Simulation summary

Formula, Symmetry, System, Method, Result
intermetallic Nb2Ru2Au, No. 127, "Pt replacing Au, 1 in 6", mBEEF, DOS within ~0.4 eV of EF 0.575 states/eV per atom
HfZrCoAs, P21/m, "(001) surface, 14.0 Å film", HISS, WF 2.52 eV
θ-tantalum nitride, -, "P replacing N, 1 in 18", PBEsol, substitution energy 3.08 eV
intermetallic RuZn3, -, "thin film exposing the (100) face, about 7 Å thick, with Cd for the outermost Zn", r²SCAN, calculated band gap Eg 0.00 eV